When the reaction Y-O-H* + Sn(NMe2)4 → Y-O-Sn(NMe2)3* + HNMe2 (next cycle's ligand exchange; following O-H* + YCp3 → O-Y(C5H5)2* + CpH and then O-Y(C5H5)2* + H2O → O-Y(C5H5)(OH)* + CpH and then O-Y(C5H5)(OH)* + H2O → O-Y(OH)2* + CpH; the grafted Y is bonded to three O and one OH of the surface) on α-cristobalite SiO$_{2}$(101) surface with 4.9 single silanol groups/nm² (calculated in a cell of 1.63 square nanometers) is calculated with transition-state theory on HSE06-D3(BJ)//r2SCAN+rVV10 (remark: r2SCAN+rVV10 missed its lab check on barriers; a barrierless path may exist; a surface group had already gained or lost an atom, unlike in the equation; the starting fragment isn't quite the equation's), the log10 of the rate constant of crossing the barrier in s⁻¹ (from the adsorbed state, 100 °C) is 9.3, the log10 of the rate constant of crossing the barrier in s⁻¹ (from the adsorbed state, 200 °C) is 10.1, the log10 of the rate constant of crossing the barrier in s⁻¹ (from the adsorbed state, 300 °C) is 10.6 and the log10 of the rate constant of crossing the barrier in s⁻¹ (from the adsorbed state, 400 °C) is 11.0.